Computed values

CH<sub>2</sub>NH adsorbate on the N/Ti-terminated TiN(100) facet by r²SCAN+rVV10//rev-vdW-DF2 (remark: the same calculation in rev-vdW-DF2 missed its lab check on binding energies) -> ΔG of adsorption at 200 °C and a pressure of 10 Pa, harmonic adsorbate model 0.08 eV, ΔG of adsorption at 300 °C and a pressure of 10 Pa, harmonic adsorbate model 0.32 eV, ΔG of adsorption at 400 °C and a pressure of 10 Pa, harmonic adsorbate model 0.55 eV
gaseous CHF2Br, name: bromodifluoromethane by ωB97M-V//ωB97X-D3(BJ) (remark: not checked against measurements; spin-contaminated; not a one-electron transition, so may not be a spectrum's first strong band) -> E(neutral) − E(anion) at the optimised anion geometry (weakly bound fragments) 3.72 eV
a-InGaO (In:Ga = 2:1), In atom (with a share of the trapped electrons; neighbours O at 2.17, 2.18 and 2.19 Å; nearest metal In at 2.90 Å; 3.46 Å from the defect) at interstitial H (charge -1; as a hydroxyl; nearest metals Ga at 2.4 Å, In at 2.6 Å, In at 2.6 Å, Ga at 2.8 Å and In at 2.9 Å) by LAK ΔSCF on r²SCAN geometries (remark: not checked against measurements; a learned potential made the glass; metals trap two of the electrons, and in HSE06 such forms are almost never as stable as charge +1; without the cell's charged background, about 0.2 eV higher per unit of positive charge) -> core-electron binding energy shift ΔCEBE of In 3d from the In mean in the defect-free film -0.17 eV
an N vacancy near the interface of Si3N4 on the polar faces of Al0.25Ga0.75N, 3.7 Å into the amorphous Si3N4 from interface 2, the N face, (000-1), of Al0.25Ga0.75N against Si3N4, at a site bonded to 3 Si, Fermi level at the VBM of Al0.25Ga0.75N, against N2 molecules by r2SCAN (remark: one site in one model; includes a wider rearrangement of the stack; the carrier is trapped on other atoms nearby; not converged with the cell's size; not checked against measurements) -> defect formation energy E<sub>f</sub> for q = 0 1.79 eV
chlorine adatom on a free-standing trigonal-prismatic (2H) MoTe<sub>2</sub> monolayer by r²SCAN+rVV10+SOC (remark: such values missed their lab check) -> E(0/+) - E<sub>VBM</sub> 0.06 eV, E<sub>CBM</sub> - E(0/+) 0.98 eV, ε(+1/0) − E<sub>vac</sub> -4.89 eV, E(−/0) - E<sub>VBM</sub> 0.33 eV, E<sub>CBM</sub> - E(−/0) 0.71 eV, ε(0/-1) − E<sub>vac</sub> -4.62 eV
Mo(NH<sub>2</sub>)F(a) + H(a) → Mo(NH<sub>2</sub>)(a) + HF(a) step on a β-Mo<sub>2</sub>N(001) slab with both Mo and N in the terminating layer by rev-vdW-DF2 (remark: this method missed its lab check; the saddle is only one stage's, and another may be higher; DFT didn't follow the whole path) -> transition-state energy relative to the separately adsorbed reactants 2.28 eV
transfer of SiCl<sub>2</sub> from adsorbed cyclo[C(CH<sub>3</sub>)(SiCl<sub>2</sub>)CHCHCHCH] to the Si-terminated (011) face of PtSi (axis order b < a < c) to leave an adsorbed MeCp ligand by rev-vdW-DF2 (remark: a much lower path may exist) -> C-Si separation at the saddle point for the dissociating bond 2.63 Å, magnitude of the imaginary vibrational wavenumber at the saddle point, slab kept rigid 108 cm-1, net adsorbate charge at the transition state from Bader analysis -0.27 e, zero-point energy correction to the forward activation energy -0.05 eV
amorphous InGaZnO<sub>4</sub>, Ga atom (bonded to 4 O; 3.97 Å from the defect) at interstitial H (charge -1; as H on metal; nearest metals Zn at 1.6 Å, Zn at 1.7 Å, Ga at 2.5 Å, Ga at 2.8 Å and In at 3.5 Å) by r2SCAN (remark: such values missed their lab check; a learned potential made the glass; usually not the lowest form at this charge; includes a lasting rearrangement of the glass) -> C_Q(⁷¹Ga) 14.2 MHz, EFG asymmetry parameter η 0.18
loss of one I atom from adsorbed SiClI<sub>2</sub> to the Co/Si-terminated CoSi(100) surface, leaving SiClI* and I* by harmonic transition-state theory on optB88-vdW//rev-vdW-DF2 (remark: the same calculation in rev-vdW-DF2 missed its lab check on barriers) -> 200 °C forward rate constant, log10(k/s⁻¹) 10.5, 300 °C forward rate constant, log10(k/s⁻¹) 10.9, 400 °C forward rate constant, log10(k/s⁻¹) 11.1, common logarithm of the rate constant of the back reaction in s⁻¹ per site, at 300 °C and unit coverages 11.0
Σ67 (337)[1-10] symmetric tilt grain boundary in fcc Cu by r2SCAN (remark: a lower structure may exist; may depend on the cell's size) -> nearest-neighbour Cu–Cu spacing (minimum) 2.36 Å
polar orthorhombic (Pca21) Hf<sub>0.75</sub>Zr<sub>0.25</sub>O<sub>2</sub> with La on 12.5% of the cation sites and compensating vacancies on 3.12% of the O sites, zero stress, single Hf<sub>21</sub>Zr<sub>7</sub>La<sub>4</sub>O<sub>62</sub> SQS, single domain, axis 1 ∥ long axis, axis 3 ∥ P (fluorite reference) by r²SCAN+rVV10 (remark: functionals disagree widely) -> piezoelectric tensor component e33 at fixed internal coordinates 0.46 C/m2, internal-relaxation part of the piezoelectric stress coefficient e33 -0.42 C/m2
cyclo[C(CH<sub>2</sub>CH<sub>3</sub>)(SiI)CHCHCHCH](ads) → cyclo[C(CH<sub>2</sub>CH<sub>3</sub>)(Si)CHCHCHCH](ads) + I(ads) on the Ni-terminated (100) surface of δ-Ni<sub>2</sub>Si, indexed with b < a < c by harmonic transition-state theory on rev-vdW-DF2 (remark: this method missed its lab check on barriers) -> 200 °C forward rate constant, log10(k/s⁻¹) 11.5, 300 °C forward rate constant, log10(k/s⁻¹) 11.7, 400 °C forward rate constant, log10(k/s⁻¹) 11.9, common logarithm of the rate constant of the back reaction in s⁻¹ per site, at 300 °C and unit coverages 3.0
clean Mo(110) compared with amorphous SiO<sub>2</sub> with an OH density of 4.1 nm⁻², initial uptake of MoCl5 after the inhibitor 1,3-dimethylimidazol-2-ylidene (100 Pa; a full layer wherever it stays), under 10 Pa of precursor by transition-state theory on optB88-vdW//r²SCAN+rVV10 (no better than guessing on published processes) (remark: r2SCAN+rVV10 missed its lab check on sticking probabilities; first steps on ideal surfaces, not a film's selectivity; one patch of a glass that a learned potential made; the slab has a lower form; this approach missed its lab check on selectivity; uptake on Mo(110) may be too high; uptake on SiO2 may be too low) -> lg of the substrate-to-substrate uptake rate ratio, Mo(110) divided by SiO<sub>2</sub>, T = 250 °C 0.0, lg of the substrate-to-substrate uptake rate ratio, Mo(110) divided by SiO<sub>2</sub>, T = 400 °C 0.4
the reaction C2* → 2 C* on Al/Co-terminated CoAl(110) by rev-vdW-DF2 (remark: not checked against measurements; the program warned about an electronic state) -> ΔE<sub>r</sub> (each adsorbed species calculated separately) -0.15 eV
antimony–lanthanum neutral-atom pair in isolation, lowest-energy electronic solution found, classical scattering integral over the repulsive part of the pair potential, energy as E<sub>CM</sub> by scalar-relativistic Hartree-Fock (remark: not checked against measurements) -> σ<sub>MT</sub>(E = 100 eV) 6.44 Å², σ<sub>MT</sub>(E = 300 eV) 3.94 Å², σ<sub>MT</sub>(E = 1000 eV) 2.16 Å², σ<sub>MT</sub>(E = 3000 eV) 1.14 Å²
alpha-gallium sesquioxide in R-3c, no. 167, C<sub>i</sub> by r²SCAN with HSE06 band edges (remark: a lower state may be missing; such peaks were too low in GaN) -> emission peak energy for radiative hole capture in charge state -1 2.65 eV
rutile germanium(IV) oxide, Y<sub>Ge</sub>, charge state -1, free-carrier scattering neglected, directionally averaged by r²SCAN + T-matrix and Boltzmann transport (remark: this method missed its lab check on dopants that give free carriers; the defect's scattering is probably a little low; rough, as an atom is too loosely held to be harmonic) -> defect density required to reduce the lattice thermal conductivity by 10% at 300 K 2.8e+19 cm⁻³, defect density required to reduce the lattice thermal conductivity by 50% at 300 K 4.2e+20 cm⁻³
Ge dangling bond back-bonded to two Ge and one O near the GeO<sub>2</sub>/Ge(001) interface, 0.9 Å into the Ge from interface 1, total charge 0, reaction: Ge-H → bare Ge + H in a nearby bond by HISS + transition-state theory with a kT/h prefactor (remark: one path at one site in one model; not checked against measurements) -> lg(k<sub>f</sub>/s⁻¹), ZPE-corrected, at 125 °C -14.8, lg(k<sub>f</sub>/s⁻¹), ZPE-corrected, at 400 °C -3.3, log10 k<sub>r</sub> (s⁻¹, ZPE-corrected, T = 125 °C) 4.4, log10 k<sub>r</sub> (s⁻¹, ZPE-corrected, T = 400 °C) 8.1
alpha-Al2O3 in R-3c, P on Al's site, in its lowest form at each charge by HSE06 (remark: not checked against measurements) -> E(0/2+) - E<sub>VBM</sub> 4.79 eV, rate of change with pressure of E<sub>T</sub> − E<sub>V</sub> for the (+2/0) level 29 meV/GPa, pressure dependence of the (+2/0) level depth below E<sub>C</sub>, d(E<sub>C</sub> − E<sub>T</sub>)/dP 22 meV/GPa
clean, distorted cubic TaN(100) surface, S atom (bonded to H and C, and to Ta of the surface) of intact adsorbed EtSH, θ = 0.65 nm⁻² by PBEsol ΔSCF on r²SCAN+rVV10 geometries (remark: its lab check passed, but had no case like this; the thin slab distorts; the surface is metastable, as it has a lower form; the slab is probably too thin, so it may be 0.4 eV off) -> binding energy E<sub>b</sub> of the sulfur 2p3/2 level with respect to the Fermi energy after calibration to one experimental line 164.18 eV
hydroxylated monoclinic ZrO<sub>2</sub>(-111) surface (4.5 bridging OH/nm²), surface Zr atom (bonded to 6 O, and to N of the adsorbate; 1.5 Å below the adsorbate-free surface's top heavy atom; one of 2 alike) beside the adsorbed product of the step O-Zr(C5H5)(NMe2)2* + O3 → O-Zr(NMe2)2(C5H5O3)* (earlier: ZrCp(NMe2)3 binds at O-H and loses NMe2 as HNMe2), θ = 0.75 nm⁻² by r²SCAN on r²SCAN+rVV10 geometries (remark: the product may have lower forms) -> Bader atomic charge q(Zr) in the electronic ground state 2.65 e, Bader charge on Zr in the core-hole state, including the charge of the hole 2.67 e, max–min spread in initial-state Zr 3d5/2 chemical shifts among like atoms 0.30 eV
Si dangling bond back-bonded to three O atoms near the interface of SiO<sub>2</sub> on Si<sub>0.75</sub>Ge<sub>0.25</sub>(001) strained to Si, 3.6 Å into the amorphous SiO2 from interface 2, total charge 0, reaction: Si-H + H2O → Si-OH + H2 by r2SCAN (remark: one path at one site in one model; the products have a lower arrangement; not checked against measurements) -> backward barrier 2.00 eV, reaction energy ΔE<sub>r</sub> (E<sub>FS</sub> − E<sub>IS</sub>) -0.49 eV
low quartz (silicon(IV) oxide), K<sub>i</sub>–Ge<sub>Si</sub> pair, charge +1, atom: K with 9 O at 2.42 to 3.22 Å, 3 Si at 2.92 to 3.08 Å and 1 Ge at 3.07 Å, part of the defect by r2SCAN -> ground-state q<sub>Bader</sub>(K) 0.84 e
reaction Rh(MeCp)(chd)(g) + 6 (CH3)2NNH2(g) → Rh(s) + C6H6(g) + 6 CH3NCH2(g) + 6 HCN(g) + 21/2 H2(g), chd: 1,3-cyclohexadiene by RPBE//rev-vdW-DF2 (remark: this method missed its lab check, putting depositions too far uphill) -> reaction energy (electronic) 8.05 eV, free energy change of the reaction at 200 °C, 1 bar of each gas -6.41 eV, free energy change of the reaction at 300 °C, 1 bar of each gas -8.79 eV, free energy change of the reaction at 400 °C, 1 bar of each gas -11.21 eV